rVV10 gives Co2Ga2Se5 (space group P-3m1) (at 1.5 GPa) a volume change of -2.870 %.

r2SCAN gives Ge11 Si2 Sn1 (space group #160) (at p = 6 GPa) a volume change of -6.804 %.

r2SCAN+D3(BJ) gives Al3B5N8 (space group P-6m2) (at 2 GPa) a volume change of -5.720 %.

r2SCAN gives Ga3BN2P2 (space group P3m1) (at 6 GPa) a volume change of -4.509 %.